| compound | space group | system | theory | remark | result |
|---|---|---|---|---|---|
| monoclinic Ga₂Al₄N₃As₃ | #8 | -1% uniaxial strain along [010] | DFT (r2SCAN) | - | DOS within ~0.4 eV of E_F 0.075 states/eV per atom; E(ε) − E(0) 0.659 meV/atom; stress along the uniaxial loading direction (positive for tension) -1.385 GPa |
| orthorhombic In₃Ga₃PSb₅ | #25 | - | DFT (r2SCAN) | - | DOS within ~0.4 eV of E_F 0.374 states/eV per atom |
| monoclinic Nb₂Pt₂S₆TeSe | #8 | - | DFT-PBEsol | - | DOS within ~0.4 eV of E_F 0.390 states/eV per atom |
| orthorhombic LaPdSn₄ | #63 | - | BLYP | - | DOS within ~0.4 eV of E_F 0.492 states/eV per atom |
| Ti3Co5Al4 | Pmm2 | - | DFT-PBEsol | - | DOS within ~0.4 eV of E_F 0.725 states/eV per atom; DOS spin polarization near E_F -8.10 %; maximum local spin moment 0.548 μ_B |
| rhombohedral Sn₅S₆ | #166 | - | rev-vdW-DF2 | - | DOS within ~0.4 eV of E_F 0.424 states/eV per atom |
| Y6In3O2 | I4/mmm | +2.4% biaxial strain in the (001) plane | DFT-PBEsol | - | DOS within ~0.4 eV of E_F 0.502 states/eV per atom; E(ε) − E(0) 10.18 meV/atom; mean biaxial stress (tension positive) 2.855 GPa |
| CrCoPt6 | P4mm | -1% biaxial strain in the (001) plane | HSEsol | - | DOS within ~0.4 eV of E_F 0.623 states/eV per atom; maximum local spin moment 3.492 μ_B |
| tetragonal Ba₆Bi₃N₂ | #139 | - | hybrid DFT (HSE06) | doubtful: it relaxed to a cell whose proportions differ from the given one's by over 8% | DOS within ~0.4 eV of E_F 0.600 states/eV per atom |
| tetragonal Pd₃PtCu₄ | #123 | P4/mmm order with 33% unlike pairs | hybrid DFT (HSE06) | - | DOS within ~0.4 eV of E_F 0.537 states/eV per atom |
| W2S | C2/m | on the lattice of W2Se | DFT (LDA) | - | DOS within ~0.4 eV of E_F 0.609 states/eV per atom |
| orthorhombic Nb₂MoWPt₂Al₁₀ | #42 | at 2.5 GPa | DFT-PBEsol | - | DOS within ~0.4 eV of E_F 0.441 states/eV per atom |
| Sc2HfNiCu2Al3 | Ima2 | - | DFT (r2SCAN) | - | DOS within ~0.4 eV of E_F 0.455 states/eV per atom; relative energy vs. Amm2 ordering -4.382 meV/atom |
| orthorhombic MnFe₈Pd₂Ni | #25 | +1.2% uniaxial strain along [001] | DFT (r2SCAN) | - | DOS within ~0.4 eV of E_F 0.742 states/eV per atom; DOS spin polarization near E_F -58.42 %; maximum local spin moment 3.203 μ_B |
| cubic MgZrRuRh | #216 | - | AM05 | - | DOS within ~0.4 eV of E_F 0.569 states/eV per atom |
| paramelaconite (Cu₄O₃) | - | - | DFT (r2SCAN) | doubtful: the average over energy may be far from the value at the Fermi level itself, and can even change the other way | DOS within ~0.4 eV of E_F 0.173 states/eV per atom; DOS spin polarization near E_F -7.75 % |
| trigonal Co₆NiGe₂Si₂ | #156 | - | DFT-PBEsol | - | DOS within ~0.4 eV of E_F 0.913 states/eV per atom; DOS spin polarization near E_F -23.22 %; maximum local spin moment 1.069 μ_B |
| monoclinic Sn₃Se₄ | #14 | - | r2SCAN+rVV10 | - | DOS within ~0.4 eV of E_F 0.276 states/eV per atom |
| orthorhombic Ce₂PdPt₅Al₄ | #65 | on the lattice of Ca2PdPt5Al4 | HSEsol | doubtful | DOS within ~0.4 eV of E_F 0.356 states/eV per atom |
| trigonal Sn₃Pb₃C₄Ge₂ | #156 | at 1 GPa | DFT-PBEsol | - | DOS within ~0.4 eV of E_F 0.230 states/eV per atom |
| HfTiV2Ge2 | Cmmm | - | DFT-PBEsol | - | DOS within ~0.4 eV of E_F 0.623 states/eV per atom; relative energy vs. I4mm ordering 1.765 meV/atom |
| Y3Pt4As4 | Immm | - | optB88-vdW | - | DOS within ~0.4 eV of E_F 0.376 states/eV per atom |
| tetragonal SnSeS | #127 | - | mBEEF | - | DOS within ~0.4 eV of E_F 0.058 states/eV per atom |
| Sr9Cd4Bi9 | Pbam | -1% biaxial strain in the (010) plane | MGGAC | - | DOS within ~0.4 eV of E_F 0.269 states/eV per atom |